[SG4] B2 PdAl (remark: without LO-TO splitting): top zone-centre optical mode = 243 cm^-1
[r2SCAN meta-GGA] L10 VIr in P4/mmm, tetragonal, +1% (100) biaxial strain: lowest optical phonon frequency at Γ (imaginary shown as negative) = 167.8 cm^-1
[r2SCANh] Au2CdSiTe4 in I-42m: calculated direct band gap = 0.402 eV
[DFT-LDA] Sc2MnFeAu8 in I4/mmm: net spin moment = 0.58 μB/atom
[HSE06 hybrid DFT] MgNi₄Sb in F4̄3m, cubic (remark: doubtful: it includes the strain energy of another functional's geometry): heat of formation = -0.06 eV per atom
[r2SCAN meta-GGA] KSeO₂Br in P2₁/m, monoclinic: heat of formation = -1.23 eV per atom
[DFT (PBEsol)] Pt2PdGa in P4/mmm: volume per atom = 14.6 Å³ per atom
[DFT (PBEsol)] La₃YTe₄F₄ in P2/m, monoclinic (remark: doubtful: the cell and its end members may not have kept one structure): enthalpy of mixing ΔH_mix from the R3̄m end members LaTeF and YTeF = 42.49 meV per atom